F at the Σ27 (115)[1-10] symmetric tilt grain boundary in fcc Cu, 1.0 solute atoms per nm² by RPBE (remark: the same calculation in r2SCAN missed its lab check; may depend on the cell's size) -> ΔE_seg of the lowest-energy segregation site vs. the most stable bulk Cu site (negative = favourable) -0.31 eV
Co diffusion along the coincidence interface of Cu(111) with Ti-terminated TiN(111), matched at 4:3 surface cells, rotated by 30°, TiN strained by -2.4% and -2.4% by PBEsol (remark: the same calculation in r2SCAN missed its lab check; an idealized interface) -> segregation energy relative to the most stable site in bulk Cu (negative = favourable) -0.44 eV
Co diffusion along the coincidence interface of Cu(111) with Ta-terminated trigonal Ta2N(0001), matched at 13:9 surface cells, rotated by 13.9°, Ta2N strained by -1.2% and -1.2% by RPBE (remark: the same calculation in r2SCAN missed its lab check; an idealized interface) -> segregation energy relative to the most stable site in bulk Cu (negative = favourable) -0.52 eV
N diffusion along the coincidence interface of Cu(111) with Ti(0001), matched at 4:3 surface cells, rotated by 30°, Ti strained by -0.6% and -0.6% by RPBE (remark: the same calculation in r2SCAN missed its lab check; an idealized interface; metastable, as the host can rebuild around the defect; the defect probably lies lower away from the interface) -> segregation energy relative to the most stable site in bulk Cu (negative = favourable) -3.80 eV